DFT results

| Formula | Space group | Case | Functional | Result |
|---|---|---|---|---|
| (101) ZnSr₂Ba₂ surface | I4/mmm, no. 139 | 12.1-Å-thick slab | PET-OMAD-S (machine-learned potential) | specific surface energy 0.36 J/m² |
| ZnKSb | P-6m2, no. 187 | - | DFT-LDA | calculated E_gap 0.58 eV |